First-principles data

Calculations on NbVI6 (P-31m) with HSE06+D3(BJ) yield a magnetic moment of 0.25 μB/atom.

With PET-OMat-S (machine-learned potential), we obtain for PtCo5 (P-62m) a bulk modulus of 149 GPa.